Calculated properties

amorphous oxide of In and Zn in the atomic ratio 5:1, O atom (bonded to 3 In and 1 Zn at 2.11 to 2.19 Å), quenched structure 6, no defects by r2SCAN with semicore states (remark: such values missed their lab check; a learned potential made the glass) -> ¹⁷O QCC (C_Q) 1.40 MHz
gas-phase ion-pair formation e⁻ + Ti(OMe)4(OMe2) → Ti(OMe)4⁻ + Me2O⁺ + e⁻ by PBE0-D3(BJ)//ωB97X-D3(BJ) (remark: not checked against measurements) -> thermochemical reaction threshold ΔE(0 K) 9.56 eV
α-cristobalite SiO2(101) slab bearing 4.9 single silanols (≡Si-OH) per square nanometer of surface, band of the rock of OH2 bonded to La (mixed with the wag of OH2 bonded to La; one mode per cell) at the reacting site after the step La-O-H* + Hf(NMe2)4 → La-O-Hf(NMe2)3* + HNMe2 (earlier: LaCp3 binds at O-H and loses Cp as CpH, then H2O replaces the grafted group's Cp with OH, releasing CpH (twice)), slab model with a cell area of 1.6 nm² by DFT (PBEsol) (remark: not checked against measurements; another conformer than in r2SCAN+rVV10; other bonds also changed, which the equation doesn't show; the product may have lower forms) -> I_IR per cell (E ⊥ surface) 170 km/mol
C in Fd-3m, Ni on C's site, charge -2, spin 1, about C3v symmetry, nucleus: Ni with 4 C at 1.77 to 1.78 Å, part of the defect and with the most spin by DD-PBE0 on HSE06 geometries (remark: not checked against measurements) -> eQV_zz/h for ⁶¹Ni -77.4 MHz
amorphous Ta2O5 with 4.7 OH groups/nm², surface O atom (bonded to Ta, and to Ta of the adsorbate; 2.1 Å below the adsorbate-free surface's top heavy atom) beside the adsorbed product of the step O-H* + O-Ta(NtBu)(NEt2)2* → (O)2Ta(NtBu)(NEt2)* + HNEt2 (earlier: Ta(NtBu)(NEt2)3 binds at O-H and loses NEt2 as HNEt2), coverage 0.79 × 10¹⁴ cm⁻² by r2SCAN+rVV10 (remark: one small patch, and a learned potential made the glass; the surface is metastable, as it has a lower form; the product may have lower forms) -> O–Ta bond length 1.93 Å, distance from surface O to the bonded Ta atom of the adsorbate 1.93 Å
amorphous oxide with a metal composition of In:Ga:Zn = 4:1:1, O atom (bonded to 4 In; 2.53 Å from the defect) at interstitial H (charge -1; as H on metal; nearest metals In at 1.8 Å, Zn at 2.0 Å, In at 2.6 Å, Ga at 3.0 Å and Ga at 3.2 Å) by HSE06 on r2SCAN geometries (remark: such values missed their lab check; a learned potential made the glass; usually not the lowest form at this charge) -> ¹⁷O QCC (C_Q) 1.96 MHz
cubic yttrium(III) oxide in Ia-3, Mn diffusing interstitially, path: the lowest for long-range travel, charge +2 by DFT (r2SCAN) (remark: not checked against measurements) -> migration barrier 0.67 eV
amorphous oxide of Ga and Zn in the atomic ratio 1:1, O atom (bonded to 1 Ga and 2 Zn; to 1 Ga and 3 Zn without the defect; 2.62 Å from the defect) at an O vacancy (charge +2; the missing O was bonded to 4 Zn; nearest metals Zn at 2.3 Å, Zn at 2.5 Å, Zn at 2.7 Å, Zn at 2.7 Å and Ga at 3.3 Å) by LAK on r2SCAN geometries (remark: such values missed their lab check; a learned potential made the glass) -> ¹⁷O QCC (C_Q) 3.83 MHz
TiSi2 (titanium disilicide) in Fddd, isolated 1.24 nm thick (010) slab, a < b < c, 18 atomic layers thick, both surfaces Si-terminated and cut 0.72 Å above the next Ti layer, ordered N adlayer of 4.9 atoms/nm² on the top surface by DFT (r2SCAN) (remark: partly reconstructed from the ideal cut) -> perpendicular offset Δz of N above the highest-lying atom of the film 0.64 Å, shortest N–Si adsorbate–substrate distance 1.64 Å, shortest N–Ti adsorbate–substrate distance 1.82 Å
amorphous InGaZnO4 quenched at 3 K/ps, O atom (neighbours Ga at 1.92 Å (which has 5 O), Zn at 1.97 Å (3 O), In at 2.30 Å (5 O), In at 2.37 Å (6 O); 3.67 Å from the defect) at an O vacancy (charge +2; the missing O was bonded to 1 In, 1 Ga and 1 Zn; nearest metals Zn at 2.3 Å, Zn at 2.8 Å, Ga at 3.0 Å, Ga at 3.0 Å and In at 3.2 Å) by r2SCAN with half a core hole (remark: such values missed their lab check; a learned potential made the glass) -> ΔE_onset (O K-edge XAS, relative to the same atom without the defect) 0.00 eV, shift in the center of gravity of the O K-edge absorption relative to the same atom without the defect -0.14 eV
rutile titania in P4_2/mnm, Zn at the Ti position (ZnTi), spin state with total moment 0 μB for defect charge 0 and 1 μB for defect charge -1, metastable form of the defect at charge -1 by HISS (remark: one charge is never the lowest (negative U); the carrier changes its orbital on the way; depends on the cell's size; such barriers missed their lab check, and real ones can be far lower) -> Marcus barrier height for electron trapping at the defect with charge 0 0.01 eV
an As vacancy near the interface of Al2O3 on In-terminated InAs(001), 2.0 Å into the InAs from interface 1, the upper cation-terminated (001) face of InAs against Al2O3, at a site bonded to 4 In by hybrid DFT (HSE06) (remark: one site in one model; one charge is only metastable; includes a wider rearrangement of the stack; the defect moves or rebonds away from this site; a charge may be bound only by the small cell; this method missed its lab check) -> 0/-1 trap level above the InAs valence band edge 1.02 eV, (0/-1) charge transition level below the CBM of InAs -0.78 eV, thermodynamic transition level ε(0/-1) relative to the valence band maximum of amorphous Al2O3 3.37 eV, E_c − E(0/-1), amorphous Al2O3 2.07 eV
cubic indium sesquioxide, complex of Hf at the In position and a vacancy on the O sublattice (HfIn–VO), indium site having 6 oxygen neighbours, mean distance 2.19 Å, excess of spin-up over spin-down worth 1 μB at charge +2 and 0 μB at charge +1 by DFT (r2SCAN) (remark: the pair isn't bound at some charges) -> mass-weighted lattice relaxation ΔQ between the +2 and +1 charge states 3.56 amu^½ Å, largest single-atom relaxation between charge states +2 and +1 0.20 Å
interstitial hydrogen near the Al2O3/Si(001) heterointerface, d = 0.8 Å into a-Al2O3 from the lower Si(001) interface (#2), bound to 1 O (q = +1) and to 1 Si (q = -1) by HISS (remark: one site in one model; one charge is only metastable; the defect moves or rebonds away from this site; its depth differs with its charge; the same calculation in HSE06 missed its lab check) -> ε(0/-1) − E_VBM, Si -0.70 eV
reaction Mo(PhEt)2* → Mo(PhEt)* + PhEt* on Mo(110) precovered with 9.1 O per nm², 1.75 nm² cell, PhEt: ethylbenzene by RPBE//rev-vdW-DF2 (remark: includes a transfer of charge that depends on the cell, and is probably overstated; the path may rise further; only an estimate, as no saddle converged) -> activation energy from the adsorbed reactant 2.08 eV
reaction Ni(tmeda)Cl2* → NiCl2* + tmeda* on Ni/Si-terminated NiSi(111) precovered with 3.9 I per nm², 1.54 nm² cell, tmeda: tetramethylethylenediamine by rev-vdW-DF2 (remark: this method missed its lab check on clean surfaces' barriers; the path may rise further; any barrier to entering the layer is left out; only an estimate, as no saddle converged) -> E_TS relative to the gas-phase reactant -1.27 eV
amorphous oxide of In and Ga in the atomic ratio 1:5, O atom (neighbours Ga at 1.84 Å (which has 4 O), Ga at 1.89 Å (4 O), Ga at 1.95 Å (5 O); 2.71 Å from the defect) at an O vacancy (charge 0; the missing O was bonded to 3 Ga; nearest metals Ga at 1.5 Å, Ga at 1.8 Å, Ga at 2.4 Å, Ga at 2.9 Å and In at 3.6 Å), broadening = 1 eV, energy calibrated to expt. ZnO peak by LAK with a full core hole on r2SCAN geometries (remark: such values missed their lab check; a learned potential made the glass) -> O K-edge XANES onset energy at σ = 0.25 Mb 533.03 eV, center of mass of the O K-edge XAS spectrum between 528 and 548 eV 538.74 eV, O K-edge NEXAFS peak energy (sole peak) 534.6 eV
hydrogen-passivated Si(100)-2×1 surface with one H bonded to each dimer Si atom, reaction Si-H* + InEt3 → Si-InEt2* + C2H6 (ligand exchange on a hydrogen-ended surface), computational cell spanning 1.18 nm^2 by RPBE//r2SCAN+rVV10 (remark: not checked against measurements) -> initial-state adsorption energy ΔE_ads (negative if energetically favourable) 0.43 eV, E(separated products) − E(separated reactants) -0.84 eV, ΔE_rxn (separated reactants → separated products, best site found) -0.77 eV, reaction energy from isolated reactants to adsorbed products (before desorption) -0.49 eV, volatile by-product desorption energy -0.35 eV
formation of Al(CH3)Cl* and CH3* from Al(CH3)2Cl* on the Al/Rh-terminated (110) facet of RhAl already carrying 15.8 Rh adatoms per nm², periodic surface cell of 1.01 square nanometres by rev-vdW-DF2 (remark: this method missed its lab check on clean surfaces' barriers; no saddle, as the path falls straight to the products; the top lies below the separated reactants or products) -> maximum energy along the proposed reaction path, relative to the gas-phase reactant -2.49 eV
adsorbed Ti(CH3)Cl3 splitting into adsorbed TiCl3 and adsorbed CH3 on the Al-terminated (110) facet of Al3Ti, precovered with 3.6 CH3CH(CH2)CH3 nm⁻², periodic surface cell of 1.4 square nanometres by r2SCAN+rVV10//rev-vdW-DF2 (remark: the same calculation in rev-vdW-DF2 missed its lab check on clean surfaces' barriers; the barrier may be too high, as the path starts above the reactants' lowest state; the layer rearranges into a higher form than its reference, and a lower one may exist; a lower path may have been missed; DFT didn't follow the whole path) -> activation energy from the adsorbed reactant 1.05 eV, E_TS relative to the gas-phase reactant 0.50 eV
reaction Ti(CH3)2(Cp)* → Ti(CH3)2* + (Cp)* on N/Ti-terminated TiN(100) by rev-vdW-DF2 (remark: the saddle has no imaginary mode on a rigid slab) -> d(Ti–C) at the transition state for the bond being cleaved 3.06 Å, net charge on the adsorbate at the saddle point (Bader partitioning) -0.24 e, ZPE difference between transition state and initial state -0.12 eV
theta-aluminium oxide, complex of Ga at the Al position and H at an interstitial site (Ga_Al–H_i), charge 0, spin 1/2, on the Al site with 4 O at a mean 1.77 Å, about C1 symmetry, nucleus: Al with 6 O at 1.82 to 2.02 Å, 4.32 Å from the atom with the most spin by hybrid DFT (HSE06) (remark: this charge is never the stable one; the isotropic part lacks core polarization) -> smallest-magnitude principal value of the ²⁷Al hyperfine tensor 16.5 MHz, principal ²⁷Al hyperfine coupling of second-largest magnitude 16.6 MHz, largest-magnitude principal component of A(²⁷Al) 20.9 MHz
H2 on Cl/Ir(111) at an Cl precoverage of 7.8 atoms/nm², periodic surface cell of 1.03 square nanometres by r2SCAN+rVV10//rev-vdW-DF2 (remark: the same calculation in rev-vdW-DF2 missed its lab check on clean surfaces; the search may have missed a lower arrangement of the layer; it binds differently on the clean surface) -> adsorption energy relative to that on the clean surface (positive = destabilized) -0.31 eV
hydroxylated monoclinic HfO2(-111), with 2.3 terminal OH and 2.3 bridging OH per nm², Zr atom (in C4H12N2Zr; bonded to 2 N, and to 4 O of the surface) of the adsorbed product of the step O-H* + O-Zr(NMe2)3* → (O)2Zr(NMe2)2* + HNMe2 (earlier: Zr(NMe2)4 binds at O-H and loses NMe2 as HNMe2), coverage 0.76 per nm² by PBEsol ΔSCF on r2SCAN+rVV10 geometries (remark: its lab check passed, but had no case like this; its calibration, in a metal, may not carry over; the product may have lower forms; less sure for a transition metal in a compound) -> Zr 3d5/2 binding energy (referenced to the vacuum level of the adsorbate-free surface, calibrated to one measured line) 185.27 eV
aqueous cleavage of the Si-O bond of Si(OH)-O at a corner of the cube Si8O12, whose other corners bear H (a cluster model of SiO2) by HF, associative pathway, 3 additional explicit waters, etchant concentration 1 mol/L by r2SCAN-D4/SMD//B3LYP-D4 (remark: this method missed its lab check) -> Gibbs free energy of association of the separated reactants into the reactant complex at 25 °C 18.9 kJ mol⁻¹, G_rel of the Si–F bond-forming, H-transfer transition state TS1 (25 °C, zero at separated reactants) 52.3 kJ mol⁻¹, ΔG_IM relative to the sum of the isolated reactants (adduct intermediate, T = 25 °C) 51.3 kJ mol⁻¹, ΔG_TS2 (Si-O breaking + 2 H transfers, T = 25 °C, relative to the free reactants) 54.8 kJ mol⁻¹, Gibbs free energy of the product complex relative to the separated reactants at 25 °C 3.6 kJ mol⁻¹
step ZrI4* + AlI3* → AlI4* + ZrI3* on ZrAl3(110) (D0_23 structure, Al-terminated) by optB88-vdW//rev-vdW-DF2 (remark: the same calculation in rev-vdW-DF2 missed its lab check; the path's real top is probably higher; only an estimate, as no saddle converged; further bonds break past the saddle; the top lies below the separated reactants or products) -> activation barrier with respect to the separately adsorbed reactants 0.77 eV
amorphous HfO2 on amorphous In3GaZn2O8, Zn atom (bonded to 5 O at 1.97 to 2.08 Å; bonded to the added O; 0.4 Å into the amorphous In3GaZn2O8 from the interface) at interstitial O (charge -2; 0.8 Å into the amorphous In3GaZn2O8 from the interface) in a stack by hybrid DFT (HSE06) (remark: one small model of the interface; includes a wider rearrangement of the stack) -> IAO-derived net atomic charge q(Zn) in the ground state 1.53 e
adsorbate-free Pt(111), O atom (bonded to 3 Pt of the surface) of reacted O3 (split into O2 (on Pt) and O (on Pt)), coverage 0.94 × 10¹⁴ cm⁻² by r2SCAN ΔSCF on r2SCAN+rVV10 geometries (remark: other products may be lower) -> O 1s core-level binding energy relative to E_F (calibrated against one experimental peak) 529.87 eV
ordered Mg0.5Zn0.5Se in P-4m2, Au at the Zn position (AuZn), ordered alloy, under the most favorable growth conditions for the defect, Δμ_Au = 0 eV and Δμ_Zn = -1.48 eV relative to the elemental phases by r2SCAN+rVV10 with HSE06 band edges (remark: not checked against measurements) -> E_f(q = +1, E_F = E_VBM) 0.87 eV, E_f(q = 0, E_F = E_VBM) 1.29 eV, E_f(q = -1, E_F = E_VBM) 2.42 eV, E_form (E_F at midgap) 0.95 eV
non-bridging O bonded to one Hf near the a-HfO2/1L WS2 interface, 1.4 Å into the amorphous HfO2 from interface 1, total charge 0, reaction: O-H → bare O + H on a nearby anion by HSE06+D3(BJ) (remark: one path at one site in one model; the atom ends bonded to another, not bare; the end is hardly a minimum; not checked against measurements) -> reverse activation energy 0.01 eV, reaction energy ΔE_r (E_FS − E_IS) 0.76 eV
Cr monomer at a close-packed step on Au(100) by transition-state theory on PBEsol with r2SCAN+rVV10's prefactor (remark: the same calculation in r2SCAN+rVV10 missed its lab check on barriers) -> ledge-diffusion hop rate per path along the step bottom at 25 °C 16000 s⁻¹, ledge-diffusion hop rate per path along the step bottom at 100 °C 780000 s⁻¹, ledge-diffusion hop rate per path along the step bottom at 250 °C 6.7e+07 s⁻¹, ledge-diffusion hop rate per path along the step bottom at 400 °C 7.9e+08 s⁻¹
N on C's site with added H near the interface of nitrided SiO2 on the polar faces of 4H-SiC, 6.4 Å into 4H-SiC from interface 1, Si face (0001) of 4H-SiC against nitrided SiO2 by hybrid DFT (HSE06) (remark: one site in one model; its depth differs with its charge; this method missed its lab check) -> +2/0 CTL referenced to the 4H-SiC VBM 1.16 eV